Simulation summary

With DFT-r2SCAN, we obtain for Cu2GaAl2 [#59] a bare conduction-electron plasma energy Ep of 6.00 eV, a lowest principal unscreened plasma frequency of 4.67 eV, an energy of the lowest plasmon mode of 15.60 eV, a solar absorptance of an opaque sample of 35 %, a luminous transmittance of a 10 nm thick film of 12 % and an energy width ΔE of the hyperbolic window of 0.00 eV. With DFT-r2SCAN, we obtain for La4PdGa12 [#229] a bare conduction-electron plasma energy Ep of 3.74 eV, an energy of the lowest plasmon mode of 13.47 eV, a plasmonic figure of merit −ε′/ε″ at 633 nm of 0.30, a solar absorptance of an opaque sample of 32 %, a luminous transmittance of a 10 nm thick film of 15 % and a mean imaginary dielectric constant ε₂ due to interband transitions at wavelengths of 800 to 2500 nm of 53. Calculations on Sr2In7Ga [#115] with DFT-r2SCAN yield a bare conduction-electron plasma energy Ep of 3.78 eV, a lowest principal unscreened plasma frequency of 2.29 eV, an energy of the lowest plasmon mode of 11.04 eV, a plasmonic figure of merit −ε′/ε″ at 633 nm of 0.00, a solar absorptance of an opaque sample of 36 % and a luminous transmittance of a 10 nm thick film of 16 %. Calculations on Hf2VRu5B2 [#127] with DFT-r2SCAN yield a bare conduction-electron plasma energy Ep of 2.76 eV, a lowest principal unscreened plasma frequency of 2.68 eV, an energy of the lowest plasmon mode of 23.59 eV, a solar absorptance of an opaque sample of 45 %, a luminous transmittance of a 10 nm thick film of 13 % and an energy width ΔE of the hyperbolic window of 0.00 eV.